First-principles data

Within HISS, interstitial hydrogen in amorphous indium gallium zinc oxide (In:Ga:Zn = 1:3:2) (averaged over sites) (remark: a learned potential made the glass; not checked against measurements; leaves out levels buried in the valence band, so may be too shallow; some of its traps are shallow in r2SCAN, and may ionise in a larger cell) is found to have a filled Kohn-Sham defect level relative to the conduction band minimum (charge -1, as a hydroxyl beside two trapped electrons) of -1.82 eV. Within scalar-relativistic CCSD(T), an isolated neutral Cu–As atom pair (lowest electronic state found, classical scattering, repulsive part of the potential, vs. center-of-mass energy) (remark: not checked against measurements) is found to have a momentum-transfer cross section (at 100 eV) of 3.59 Å² and a momentum-transfer cross section (at 300 eV) of 2.31 Å². Within LAK on r2SCAN geometries, an O atom (bonded to 1 In and 2 Ga; to 2 In and 2 Ga without the defect; 2.54 Å from the defect) at an O vacancy (charge +2; the missing O was bonded to 1 In and 3 Ga; nearest metals In at 2.0 Å, Ga at 2.3 Å, Ga at 2.5 Å, Ga at 2.6 Å and Ga at 2.9 Å) in amorphous ternary oxide containing indium and gallium in a mole ratio of 1 to 1 (remark: such values missed their lab check; a learned potential made the glass) is found to have a quadrupole coupling C_Q of ¹⁷O of -3.63 MHz. Within ωB97M-V//ωB97X-D3(BJ), the gas-phase dissociative electron attachment e⁻ + Rh(MeCp)(C4H6) → Rh(C4H6)⁻ + MeCp (ligand: butadiene) (remark: not checked against measurements; a ground state's spin is unsure) is found to have a thermochemical threshold energy at 0 K of 3.84 eV. A Si atom (bonded to 1 F at 1.59 Å and 3 C at 1.86 to 1.87 Å; bonded to the added F; 0.3 Å into the 4H-SiC from the interface) at a Si dangling bond (backed by three C) with added F (charge 0; 0.5 Å into the amorphous SiO2 from the interface) in a stack of SiO$_{2}$ on (1$\bar{1}$00) 4H-SiC was studied in HSE06 ΔSCF (remark: atoms' shifts narrowly missed their lab check; one small model of the interface; the frozen core made Si's shifts 12% too large in test molecules), where its core-level Si 2p binding-energy shift (relative to the same atom without the defect) equals 0.90 eV. An oxygen–yttrium divacancy (V$_{O}$–V$_{Y}$) in cubic Y$_{2}$O$_{3}$ [Ia$\bar{3}$, #206] (-1 charge state, on the yttrium site with 6 oxygen neighbors between 2.25 and 2.33 Å) was studied in DFT-r2SCAN, where its Bader charge of O (one atom 3.5 Å from the defect's centre) equals -1.48 e, its Bader charge of O (mean over 2 atoms 3.7 Å from the defect's centre, the lower in value of 2 sorts there) equals -1.49 e, its Bader charge of O (one atom 3.7 Å from the defect's centre, the higher in value of 2 sorts there) equals -1.43 e, its Bader charge of Y (one atom 3.7 Å from the defect's centre) equals 2.21 e, its Bader charge of Y (one atom 3.8 Å from the defect's centre) equals 2.20 e and its Bader charge of Y (one atom 4.2 Å from the defect's centre) equals 2.20 e. Within r2SCAN+rVV10, the removal of one surface atom as RhO2(g) on initially bare Rh(100), after adsorbing 7.0 O per nm² (1.15 nm² cell) (remark: not checked against measurements; an upper bound; its electronic state is in doubt) is found to have a removal energy (at the easiest site found, with any ligands taken from the surface) of 6.90 eV. conversion of the ring substituent C(C)(CH) to C(C)$_{2}$ in adsorbed cyclo[C(C(C)(CH))CCC(CH$_{3}$)(O)CHCH] by O*, with formation of OH*, on Ru(10$\bar{1}$1) was studied in RPBE//rev-vdW-DF2 (remark: not checked against measurements), where its reaction energy (each species adsorbed separately) equals 0.82 eV. Within optB88-vdW on rev-vdW-DF2 geometries, an ordered monolayer of the aminosilane C16H37NSi (O-H* + R-SiMe2(NMe2) → O-SiMe2R* + HNMe2, R = dodecyl) on α-quartz SiO2(0001) with 9.7 geminal silanols per nm² (remark: this kind of calculation missed its lab check) is found to have a packing density with the lowest energy per molecule (out of 1.95, 2.44 and 3.25) of 1.95 molecules/nm². Within r2SCAN+rVV10, wurtzite GaN with Ca on 8.33% of the cation sites and Zr on 8.33% of the cation sites ((0001) film at 0% biaxial strain, one quasi-random Ga40Ca4Zr4N48 cell, single domain) (remark: this method missed its lab check) is found to have a piezoelectric constant d33,f of a clamped film (along its normal) of 3.83 pm/V. Within DFT-r2SCAN, Fd-3m Ge_(1−x)Al_x with x = 1.56% (6.8×10²⁰ substitutional Al atoms per cm³) (periodic dopants in charge state q = 0, undoped lattice parameters from r2SCAN, w/o SOC, CB edge taken as E$_{c}$(L)) (remark: not checked against measurements) is found to have a shift on doping of the lowest level into which the conduction band edge splits of 0.033 eV, a spectral weight of the lowest level into which the conduction band edge splits of 74 %, a shift on doping of the second-lowest level into which the conduction band edge splits of 0.241 eV and a spectral weight of the second-lowest level into which the conduction band edge splits of 15 %. one Ta atom on a substrate-free 1T-SnS$_{2}$ single layer with an isolated S vacancy in the upper atomic plane of S (transition-state structure for through-plane migration across the sheet) was studied in r2SCAN+rVV10, where its height above the sheet's mid-plane equals 1.81 Å, its Bader charge of Ta equals 1.40 e, its Hirshfeld moment of Ta equals 0.25 μB, its net spin moment equals 1 μB, its shortest Ta-S distance equals 2.20 Å and its shortest Ta-Sn distance equals 2.71 Å. Within rev-vdW-DF2, Ir(hfac) adsorbed on Ir(211) (hfac: hexafluoroacetylacetonate) (remark: this method missed its lab check) is found to have a formation energy (against Ir(s), H2O(g), CH4(g), HF(g) and H2(g)) of 8.21 eV. Within r2SCAN with half a core hole, an O atom (neighbours Zn at 1.83 Å (which has 3 O), In at 2.06 Å (5 O), In at 2.17 Å (6 O)) in amorphous In-Ga-Zn oxide (In:Ga:Zn = 2:1:1) (defect-free, quenched sample 1, 1 eV broadening, energy scale calibrated to ZnO's measured peak) (remark: not checked against measurements; a learned potential made the glass) is found to have a peak cross-section of the O K-edge absorption (1st of 3 peaks) of 1.45 Mb, a peak cross-section of the O K-edge absorption (2nd of 3 peaks) of 0.71 Mb and a peak cross-section of the O K-edge absorption (3rd of 3 peaks) of 0.70 Mb. the reaction MoO2Br2(g) + 5/3 Si3H8(g) → MoSi2(s) + SiBr2(g) + 2 SiO(g) + 20/3 H2(g) was studied in ωB97M-V with measured sublimation enthalpies and rev-vdW-DF2's formation energy of the solid (remark: this method missed its lab check), where its reaction enthalpy at 298 K equals -0.91 eV. Sulfur replacing silicon (S$_{Si}$) in 4H-SiC (at a cubic (k) Si lattice site, total spin moment 1 μB in the +1 charge state and 0 μB in the 0 charge state) was studied in DFT-HSE06 (remark: the same atoms are lower as another defect; such energies were too low in their lab check), where its vertical emission energy if radiative (electron capture at charge +1) equals 0.52 eV, its vertical photoionization energy (electron release from charge 0) equals 1.38 eV, its vertical emission energy if radiative (hole capture at charge 0) equals 1.76 eV and its vertical photoionization energy (hole release from charge +1) equals 2.62 eV. gaseous InH2(hmds)⁺ (doublet, cation of: (bis(trimethylsilyl)amido)dihydridoindium) was studied in ωB97X-D3(BJ), where its zero-point energy equals 6.584 eV. Within ωB97M(2)//ωB97M-V, the gas-phase reaction Ta(NtBu)(NEt2)3 + SiH4 → Ta(NtBu)H(NEt2)2 + SiH3(NEt2) (remark: not checked against measurements; the saddle lies below the separated products) is found to have an activation enthalpy at 298 K (one step, from separated reactants) of 53.9 kJ/mol. the second intermediate in the aqueous cleavage of the Si-O bond of Si(OH)3-OB(OH)2 (a cluster model of borosilicate glass) by water (helped by H3PO4) (3 further explicit waters, etchant at 1 mol/L, associative path; at this point: adduct) was studied in ωB97M-V/SMD//B3LYP-D4, where its Si-O Wiberg bond order (bond to the leaving group) equals 0.47, its intrinsic atomic orbital charge on the central Si equals 1.88 e and its intrinsic atomic orbital charge on the leaving O equals -0.83 e. Within ωB97M-V//r2SCAN+rVV10, the reaction Hf* + 4 F* + 3 Si(CH3)3(OCH3)(g) → Hf vacancy + HfF(OCH3)3(g) + 3 SiF(CH3)3(g) at a top Hf atom (originally bonded to already come out onto the surface, 6.3 Å from its site, and has 6 F) on fluorinated monoclinic HfO2(-111), with 18.3 F per nm² (in a rebuilt form of the surface, 1.31 nm² cell) (remark: r2SCAN+rVV10 missed its lab check on which materials etch; the surface has many rebuilt forms, and lower ones may exist; the surface is metastable, as it has a lower form) is found to have an overall reaction energy per atom removed of 2.63 eV. the fourth transition state in the aqueous cleavage of the Si-O bond of SiF3-OSiH3 (a cluster model of SiO2) by H2PO4⁻ (3 further explicit waters, etchant at 1 mol/L, associative path; at this point: H transfer) was studied in ωB97M-V/SMD//B3LYP-D4, where its Si-O Wiberg bond order (bond to the leaving group) equals 0.44, its intrinsic atomic orbital charge on the central Si equals 1.93 e and its intrinsic atomic orbital charge on the leaving O equals -0.93 e. aqueous Si(OSiH3)3-H (before any attack on the bond shown by the dash) was studied in B3LYP-D4/C-PCM, where its Si-H distance (bond to the leaving group) equals 1.463 Å. Within harmonic transition-state theory on optB88-vdW//rev-vdW-DF2, CH$_{3}$OH(a) → CH$_{2}$OH(a) + H(a) on the Mo(110) surface with a preadsorbed fluorine density of 7.1 atoms/nm² (1.12 nm² of surface per periodic cell) (remark: the same calculation in rev-vdW-DF2 missed its lab check on clean surfaces' barriers; the barrier may be too high, as the path starts above the reactants' lowest state; the layer rearranges into a higher form than its reference, and a lower one may exist; any barrier to entering the layer is left out) is found to have a log10 of the reaction probability per collision from the gas (300 °C, if the layer doesn't block it) of -5.3. Within r2SCAN+rVV10, H2 adsorbed on bare AlN(10-10) (coverage 1.08 per nm², intact) (remark: at best metastable, as a reacted form is lower in r2SCAN+rVV10) is found to have a deformation energy of the surface of 0.02 eV, a deformation energy of the adsorbate of 0.02 eV, an interaction energy of the deformed adsorbate and surface of -0.32 eV, a nonlocal dispersion term of the adsorption energy of -0.05 eV, a zero-point energy change on adsorption of 0.13 eV and a highest harmonic wavenumber of the adsorbate of 3866 cm-1.